Computed values

gold molybdenum oxide Au2MoO4 in P42/mcm, tetragonal / the learned potential PET-MAD, at its own relaxed structure and not DFT's / mean atomic volume of the MLFF-optimized structure: 15.93 A^3/atom / MLFF-predicted E_form after MLFF relaxation: -1.100 eV atom⁻¹ / ML-potential decomposition energy (negative if stable, all structures relaxed with the same potential): 111 meV per atom